HfZrO<sub>4</sub> (Pc, No. 7), C-Ga pair (C<sub>O</sub>–Ga<sub>Hf</sub>), polar o-phase, alternating Hf/Zr (001) layers, q = +1, 4-coordinate O site, defect point group C1 by PBEsol at r2SCAN's lattice -> mean C–O distance (defect C to 2 O neighbours) 1.462 Å
C-type Y<sub>2</sub>O<sub>3</sub>, Sc substituting for Y, Y site with O coordination number 6 and average bond distance 2.28 Å, supercell moment 0 μB for charge 0, 1 μB for charge -1 by DD-r2SCAN (remark: from an extrapolated curve; such barriers missed their lab check, and real ones can be far lower) -> height of the crossing point above the initial-state minimum in the configuration coordinate diagram, electron capture at q = 0 0.10 eV, Marcus barrier for conduction-band electron capture by the 0 charge state 0.10 eV
CH<sub>3</sub>O* → HCHO* + H* on Al/Ru-terminated RuAl(110) by RPBE//rev-vdW-DF2 (remark: not checked against measurements) -> reaction energy at infinite separation of the adsorbed species -0.04 eV
wurtzite AlN (P63mc), O on N's site next to Sc on Al's site, charge +1, atom: N with 3 Al at 1.87 to 1.88 Å and 1 Sc at 2.02 Å, 2.0 Å from the defect by PBEsol ΔSCF on r2SCAN geometries (remark: such values missed their lab check) -> N 1s core-level binding energy shift from the defect-free crystal 0.18 eV
amorphous indium-gallium oxide (1:1 In:Ga), O atom (bonded to 1 In and 2 Ga; 2.56 Å from the defect) at interstitial H (charge -1; as H on metal; nearest metals Ga at 1.8 Å, In at 2.1 Å, In at 2.3 Å, In at 3.0 Å and Ga at 3.3 Å) by r2SCAN (remark: not checked against measurements; a learned potential made the glass; usually not the lowest form at this charge; without the cell's charged background, about 0.2 eV higher per unit of positive charge; with the core hole its sign may differ) -> O 1s BE shift (initial state only) vs. mean O BE of the defect-free film 0.34 eV, ΔE<sub>B</sub>(O 1s, initial state) with respect to the same site in the defect-free cell -0.09 eV
4H-SiC(000-1) surface with every top-layer C capped by one H, after 6.1 H per nm² are exchanged for Cl, removal of one surface atom as SiCl4(g), 0.98 nm² surface cell by r2SCAN+rVV10 (remark: not checked against measurements; an upper bound; on the hexagonally stacked one of this polytype's two terraces) -> ΔE<sub>removal</sub> at the most favorable site found, with any ligands drawn from the surface 3.44 eV
amorphous In-Ga-Zn oxide (In:Ga:Zn = 2:1:3), O atom (of a hydroxyl; neighbours Zn at 2.01 Å (which has 4 O), Zn at 2.02 Å (4 O), Zn at 2.04 Å (4 O); H at 0.979 Å; 0.98 Å from the defect) at interstitial H (charge +1; as a hydroxyl; nearest metals Zn at 2.5 Å, Zn at 2.5 Å, In at 2.7 Å, Zn at 2.7 Å and In at 3.0 Å), 1 eV broadening, energy scale calibrated to ZnO's measured peak by r2SCAN with half a core hole (remark: such values missed their lab check; a learned potential made the glass) -> O K-edge XANES onset energy at σ = 0.25 Mb 534.29 eV, E<sub>centroid</sub> (O K-edge XAS, 528–548 eV) 540.14 eV, location of the 1st of 2 maxima in the O K-edge absorption cross-section 539.0 eV, O K-edge absorption peak energy (2nd of 2 peaks) 541.8 eV
amorphous oxide with a metal composition of In:Ga:Zn = 4:2:3, O atom (bonded to 2 Ga and 1 Zn; 3.17 Å from the defect) at an O vacancy holding one H (charge -1; as H on metal; the missing O was bonded to 2 In and 2 Zn; nearest metals In at 1.7 Å, In at 2.1 Å, Zn at 2.3 Å, Zn at 2.3 Å and In at 3.2 Å) by r2SCAN (remark: such values missed their lab check; a learned potential made the glass; metals trap two of the electrons, and in HSE06 such forms are almost never as stable as charge +1; the sign means little, as η is near 1) -> C_Q (e²qQ/h) of ¹⁷O -4.89 MHz, electric field gradient asymmetry parameter 0.96
clean m-HfO<sub>2</sub>(-111), surface Hf atom (bonded to 5 O, and to Cl of the adsorbate; 0.8 Å below the adsorbate-free surface's top heavy atom) beside the adsorbed product of the step TiCl3* → TiCl2* + Cl* (earlier: TiCl4 dissociates at its bond to Cl), adsorbed at a surface density of 0.76 × 10¹⁴ per cm² by r2SCAN on r2SCAN+rVV10 geometries (remark: the product may have lower forms) -> Hf Bader charge (ground state) 2.59 e, Bader charge on Hf in the core-hole state, including the charge of the hole 2.73 e
GaAlSb2 (P-4m2), W on Al's site, an ordered alloy, in the growth that favours it most, with chemical potentials relative to the elements of 0 eV for W and -0.48 eV for Al by r2SCAN+rVV10 with HSE06 band edges (remark: not checked against measurements) -> ΔE<sub>f</sub>(q = +1) with the Fermi energy at the VBM 2.97 eV, ΔE<sub>f</sub>(q = 0) with the Fermi energy at the VBM 3.62 eV, ΔE<sub>f</sub>(q = -1) with the Fermi energy at the VBM 4.66 eV, defect formation enthalpy with the Fermi energy at midgap 3.52 eV
beta-Ga<sub>2</sub>O<sub>3</sub> (C2/m, No. 12), Ni in an interstitial position, charge state +2, 2 unpaired electrons, free-carrier scattering neglected, defect concentration 1 × 10²⁰ cm⁻³, directionally averaged by r2SCAN + T-matrix and Boltzmann transport (remark: this method missed its lab check on dopants that give free carriers; the defect's scattering is probably a little low; leaves out scattering by the defect's spin or reorientation) -> thermal conductivity (lattice part, 200 K) 21.0 W/(m K), thermal conductivity (lattice part, 400 K) 10.8 W/(m K), thermal conductivity (lattice part, 600 K) 7.47 W/(m K)
O vacancy with 2 N in place of 2 O beside it near the interface of Al2O3 on cation-terminated In0.5Ga0.5As(001), interface 1 (cation-terminated upper (001) face of In<sub>0.5</sub>Ga<sub>0.5</sub>As under Al<sub>2</sub>O<sub>3</sub>), 0.1 Å into In<sub>0.5</sub>Ga<sub>0.5</sub>As by TASK (remark: one site in one model; shallow levels aren't counted) -> stable charge state at the VBM of In<sub>0.5</sub>Ga<sub>0.5</sub>As 0.00 e, thermodynamically stable charge state at E<sub>F</sub> = E<sub>CBM</sub> in In<sub>0.5</sub>Ga<sub>0.5</sub>As -1 e
In–O bond cleavage in InCl<sub>2</sub>(H<sub>2</sub>O)-OIn(OH)<sub>2</sub>(H<sub>2</sub>O) (a cluster model of In<sub>2</sub>O<sub>3</sub>) by F⁻ in aqueous solution, 3 extra explicit H2O, [etchant] = 1 M, incoming ligand coordinates to the metal first by ωB97M-V/SMD//B3LYP-D4 (remark: this method missed its lab check; the metal has fewer neighbors than in many solids, so may react far more easily than its film; the metal may hold too few waters; ωB97M-V's barriers on metals are below measured ones; forms with a further bridge, which can be much lower, were left out) -> Gibbs free energy of activation ΔG‡ at 25 °C for the greatest climb from the reactants or any previously reached minimum 41.6 kJ/mol, log10 of the pseudo-first-order Eyring rate constant per bond in s⁻¹ at 25 °C and 1 mol/L etchant 5.5
wurtzite-type Zn<sub>0.67</sub>Mg<sub>0.33</sub>O substituted with sodium on 8.33% of the cation sites and compensating oxygen vacancies on 4.17% of the oxygen sites, no applied stress, one SQS realization with cell contents Zn<sub>28</sub>Mg<sub>16</sub>Na<sub>4</sub>O<sub>46</sub>, uniformly poled (one domain) by LDA (remark: not checked against measurements) -> piezoelectric stress coefficient e<sub>33</sub> 1.52 C/m², piezoelectric stress coefficient e<sub>31</sub> -0.46 C/m², piezoelectric stress coefficient e<sub>15</sub> -0.51 C/m², e31,f -1.32 C/m²
α-cristobalite SiO2(101) with 4.9 single silanols per nm², C atom (bonded to 3 C) of intact adsorbed Sc(MeCp)3, coverage 0.61 per nm² by r2SCAN ΔSCF on r2SCAN+rVV10 geometries (remark: its lab check passed, but had no case like this; partly dissociated, with a bond stretched by over 18%) -> E<sub>B</sub>(C 1s) (adsorbate-free surface E<sub>vac</sub> = 0, calibrated to one experimental line) 288.63 eV
gas-phase abstraction Ru(MeCp)2 + O → Ru(cyclo[C(CH2)CHCHCHCH])(MeCp) + OH by transition-state theory with Eckart tunneling on PW6B95-D3(BJ)//ωB97X-D3(BJ) (remark: not checked against measurements; a lower saddle may exist) -> log10 of the high-pressure-limit rate constant (cm³ molecule⁻¹ s⁻¹) at 100 °C -11.2, log10 of the high-pressure-limit rate constant (cm³ molecule⁻¹ s⁻¹) at 200 °C -11.3, log10 of the high-pressure-limit rate constant (cm³ molecule⁻¹ s⁻¹) at 300 °C -11.3, log10 of the high-pressure-limit rate constant (cm³ molecule⁻¹ s⁻¹) at 400 °C -11.3
Cl substituting for Co at the coincidence interface of Si-terminated CoSi2(111) with two sheets of graphene, one solute atom per 1.10 nm², matched at 3:7 surface cells, rotated by 10.9°, graphene strained by 0.1% and 0.1% by r2SCAN+rVV10 (remark: not checked against measurements; an idealized interface, with no sites tried inside the graphene) -> free-surface segregation energy from a substitutional site in bulk CoSi2 (negative if bound) (solute on the graphene fracture surface) -1.07 eV
low-density non-crystalline InGaZnO<sub>4</sub> (mass density 4.75 g/cm³), Zn atom (bonded to 3 O and 1 H; to 4 O without the defect; 1.90 Å from the defect) at an O vacancy holding two H (charge 0; as two H on metals; the missing O was bonded to 1 In and 3 Zn; nearest metals Zn at 1.8 Å, In at 1.9 Å, Zn at 2.0 Å, Zn at 3.2 Å and Zn at 3.2 Å) by HSE06 on r2SCAN geometries (remark: such values missed their lab check; a learned potential made the glass; includes a lasting rearrangement of the glass) -> C_Q(⁶⁷Zn) -43.8 MHz
HBr adsorbed on H-terminated Ge(110), with one H on each top Ge atom, molecularly adsorbed at 0.74 per nm² by r2SCAN+rVV10 -> net atoms-in-molecules (Bader) charge on the adsorbate -0.03 e, adsorbate-induced shift of the vacuum level 0.24 eV
diamond (C), Si–vacancy pair (Si<sub>C</sub>–V<sub>C</sub>), spin magnetic moments of 1 and 2 μB in charge states +1 and 0, respectively by r2SCAN (remark: one charge would lose its carrier to a band; from an extrapolated curve; such values missed their lab check) -> relaxation energy in charge state +1, from the equilibrium geometry of charge state 0 0.03 eV, electron–phonon coupling strength (Huang–Rhys factor) in charge state +1, from the geometry of charge state 0 0.25
alpha-quartz GeO2 (P3121), Al on Ge's site next to F on O's site, charge +1, spin 1/2, about C1 symmetry by PBEsol on HSE06 geometries (remark: HSE06, which gave the structure, may spread the hole too far) -> net spin magnetization summed over all Al sites -0.01 electrons, net spin magnetization summed over all F sites 0.00 electrons, net spin magnetization summed over all Ge sites -0.01 electrons, net spin magnetization summed over all O sites 1.02 electrons
orthorhombic NiSi (Pnma, No. 62), bound I–vacancy pair, with the vacancy on the Si site, by r2SCAN+rVV10 on rescaled r2SCAN geometries (remark: not checked against measurements; the lowest interstitial has a host atom off its site, which may take a high barrier to reach; the small cell strains the interstitial, raising its energy) -> log10 of the vacancy-to-host-atom ratio at which half of the iodine is trapped at 100 °C -61.3, log10 of the vacancy-to-host-atom ratio at which half of the iodine is trapped at 400 °C -33.9, log10 of the vacancy-to-host-atom ratio at which half of the iodine is trapped at 800 °C -21.2
tetragonal TiAl<sub>3</sub> (I4/mmm, No. 139), D0₂₂, uniaxial tension along [110], other stresses relaxed by r2SCAN (remark: run without spin, though a magnetic state lies lower at the highest stress) -> lateral strain ε<sub>lat</sub> parallel to [001] at 1% axial extension -0.2 %, lateral strain ε<sub>lat</sub> parallel to [001] at 2.5% axial extension -0.5 %, lateral strain ε<sub>lat</sub> parallel to [001] at 5% axial extension -1.1 %, lateral strain ε<sub>lat</sub> parallel to [001] at 7.5% axial extension -1.6 %, lateral strain ε<sub>lat</sub> parallel to [001] at 10% axial extension -2.2 %, lateral strain ε<sub>lat</sub> parallel to [001] at 12.5% axial extension -3.0 %
an extra Pd atom in amorphous W50Si20N30, relaxed from the largest voids, mean over sites by PBEsol on r2SCAN geometries (remark: not checked against measurements; a learned potential made the glass) -> insertion energy relative to bulk Pd -0.20 eV